HSE predicts that the (110) surface plane of AuAg8 in I4/mmm (18.2 Å thick) (remark: doubtful: it includes the strain energy of another functional's geometry) has a surface energy of 0.86 J m⁻². r²SCAN gives the (101) surface plane of Ti5Sb3 in I4/mcm (12.0 Å thick) a surface energy of 0.95 J m⁻². HISS predicts that the (110) surface of AgAlO2 in I-42d (5.2 Å film) (remark: doubtful: it includes the strain energy of another functional's geometry) has a surface energy of 1.42 J m⁻². GGA-PBEsol predicts that the (110) surface plane of CoCuInBi in Pmc21 (9.7 Å thick) has a surface energy of 0.91 J m⁻². HSE predicts that the (110) surface of BaIn3Bi2 in C2/m (10.6 Å film) (remark: doubtful: it includes the strain energy of another functional's geometry) has a surface energy of 0.34 J m⁻². GGA-PBEsol predicts that the (101) surface plane of InBi (indium bismuthide) in P4/nmm (10.4 Å thick) has a surface energy of 0.39 J m⁻². GGA-PBEsol gives the (100) surface plane of ordered ZnSe0.2Te0.8 in I-4m2 (4.2 Å thick) a surface energy of 0.29 J m⁻². r²SCAN gives the (110) surface of CdSnSb2 in I-42d (9.2 Å film) a surface energy of 0.46 J m⁻². GGA-PBEsol predicts that the (100) surface of CaBiS2Br in C2/m (13.2 Å film) has a surface energy of 0.39 J m⁻². r²SCAN gives the (110) surface plane of Ca2ZnO3 in Cmc21 (11.2 Å thick) (remark: doubtful: the cells may differ in a second way, such as a distortion that only some of them made, so their differences needn't come from the stated change) a surface energy of 1.37 J m⁻². r2SCAN+SOC predicts that the (0001) surface plane of Pd2Ag7 in P-31m (6.9 Å thick) (remark: doubtful: it includes the strain energy of another functional's geometry) has a surface energy of 0.95 J m⁻². vdW-DF3-opt1 gives the (110) surface of YScIrZn in F-43m (7.1 Å film) (remark: doubtful: it includes the strain energy of another functional's geometry) a surface energy of 1.37 J m⁻². GGA-PBEsol predicts that the (11-20) surface plane of SrCoAsO6 in P312 (9.7 Å thick) has a surface energy of 0.77 J m⁻². DFT-LDA predicts that the (010) surface plane of Ca5MgS6 in C2/m (5.9 Å thick) (remark: doubtful: it includes the strain energy of another functional's geometry) has a surface energy of 1.15 J m⁻². PET-OMat-S (machine-learned potential) predicts that the (110) surface of Nb5Se4 in I4/m (13.9 Å film) has a surface energy of 0.47 J m⁻². HSE gives the (10-11) surface plane of Sc4HfAl2 in R-3m (4.1 Å thick) (remark: doubtful: it includes the strain energy of another functional's geometry) a surface energy of 1.59 J m⁻². r2SCAN+SOC predicts that the (001) surface plane of LiLaGe2 in Pnma (16.2 Å thick) (remark: doubtful: it includes the strain energy of another functional's geometry) has a surface energy of 1.05 J m⁻². r²SCAN gives the (110) surface of La3Cu in P4/mmm (7.7 Å film) a surface energy of 0.76 J m⁻². HSE gives the (11-20) surface plane of B4P2AsSb in R3m (8.4 Å thick) (remark: doubtful: it includes the strain energy of another functional's geometry) a surface energy of 1.41 J m⁻². GGA-PBEsol predicts that the (100) surface of YAuO in P4/nmm (5.7 Å film) has a surface energy of 1.13 J m⁻². HISS gives the (10-10) surface of GdAuSn in P63mc (12.1 Å film) (remark: doubtful: it includes the strain energy of another functional's geometry) a surface energy of 1.45 J m⁻². r²SCAN gives the (11-20) surface of CdSnAsSb in R3m (4.4 Å film) a surface energy of 0.40 J m⁻². r2SCAN+SOC predicts that the (10-10) surface of Mg3La3PdAu2 in P-62m (6.7 Å film) (remark: doubtful: it includes the strain energy of another functional's geometry) has a surface energy of 1.07 J m⁻². DFT-LDA gives the (100) surface plane of Pb5S3SeTe in Imm2 (4.3 Å thick) (remark: doubtful: it includes the strain energy of another functional's geometry) a surface energy of 0.32 J m⁻².